Calculated properties

We ran r²SCAN on the Ni vacancy on Ni/Si-terminated fluorite NiSi2(331) (ideal cut, lowest-energy termination) (remark: not checked against measurements; its lowest form is Si vacancy plus Si on Ni's site; which defect holds an off-stoichiometry is unsure; this ideal face wouldn't be stable in equilibrium) and found that its effective energy of formation at 300 °C with respect to the bulk stoichiometric crystal is -0.22 eV.
When the point defect V_Os in osmium monosilicide (space group Pm-3m) is calculated with r²SCAN (remark: this method missed its lab check on diffusion in compounds; uses lower magnetic states in which it wasn't relaxed), the defect formation energy (effective), E_f^eff, for the on-stoichiometry crystal at 300 °C is 0.89 eV.
We ran PBEsol on the point defect V_Al in OsAl (space group Pm-3m) (remark: the same calculation in r2SCAN missed its lab check on diffusion in compounds; its lowest form is Os vacancy plus Os on Al's site) and found that its defect formation energy (effective), E_f^eff, for the on-stoichiometry crystal at 300 °C is 2.16 eV.
We ran r²SCAN on Ca vacancy in CaSi2 (space group R-3m) (remark: this method missed its lab check on diffusion in compounds) and found that its defect formation energy (effective), E_f^eff, for the on-stoichiometry crystal at 300 °C is 0.99 eV.
We ran PBEsol on the Si vacancy on the Si-terminated (211) surface of CuAl2-type Ta2Si (ideal cut) (remark: not checked against measurements; its lowest form is Ta vacancy plus Ta on Si's site; another, rearranged cut of this plane is lower; this ideal face wouldn't be stable in equilibrium) and found that its effective energy of formation at 300 °C with respect to the bulk stoichiometric crystal is 1.14 eV.
We ran RPBE on the Al vacancy on Al/Zr-terminated L12 Al3Zr(100) (ideal cut, lowest-energy termination) (remark: not checked against measurements) and found that its effective energy of formation at 300 °C with respect to the bulk stoichiometric crystal is 1.50 eV.
We ran PBEsol on silicon-on-hafnium-site plus hafnium monovacancy pair in hafnium monosilicide (space group Pnma) (remark: the same calculation in r2SCAN missed its lab check on diffusion in compounds) and found that its defect formation energy (effective), E_f^eff, for the on-stoichiometry crystal at 300 °C is 5.27 eV.
We ran PBEsol on the Si vacancy on the Si-terminated C40-NbSi2(10-10) surface (top atoms shifted to the lowest form found in the cut's own cell) (remark: not checked against measurements) and found that its effective energy of formation at 300 °C with respect to the bulk stoichiometric crystal is 0.19 eV.
We ran r²SCAN on Zr–Si vacancy pair in dizirconium silicide (space group I4/mcm) (remark: this method missed its lab check on diffusion in compounds; its lowest form is 2 × Si vacancy plus Si on Zr's site; uses lower magnetic states in which it wasn't relaxed) and found that its defect formation energy (effective), E_f^eff, for the on-stoichiometry crystal at 300 °C is 5.75 eV.
When vanadium-on-aluminum-site plus aluminum monovacancy pair in vanadium trialuminide (space group I4/mmm) (D022 structure) is calculated with r²SCAN (remark: this method missed its lab check on diffusion in compounds; uses lower magnetic states in which it wasn't relaxed), the defect formation energy (effective), E_f^eff, for the on-stoichiometry crystal at 300 °C is 3.07 eV.
When the point defect Zr_i in ZrAl (space group Cmcm) is calculated with PBEsol (remark: not checked against measurements; its lowest form is Zr on Al's site plus Al interstitial), the defect formation energy (effective), E_f^eff, for the on-stoichiometry crystal at 300 °C is 3.33 eV and the E_bind for Zr on Al's site and Al interstitial (positive if bound) is 0.34 eV.
We ran r²SCAN on rhenium-on-aluminum-site plus aluminum monovacancy pair in Al6Re (space group Cmcm) (remark: this method missed its lab check on diffusion in compounds) and found that its defect formation energy (effective), E_f^eff, for the on-stoichiometry crystal at 300 °C is 3.13 eV.